Simulation summary

| Formula | Symmetry | Case | Method | Result |
|---|---|---|---|---|
| indium oxide chloride (InOCl) | - | 2D slab, biaxially strained in plane by +2.4% | optB88-vdW | lowest optical phonon at the zone centre (negative if imaginary) 62.54 cm⁻¹ |
| InOBr | Pmmn | +4.5% uniaxial strain along [010], other dimensions held | vdW-DF-cx | energy relative to the unstrained cell 12.24 meV/atom; uniaxial stress, positive in tension 3.754 GPa |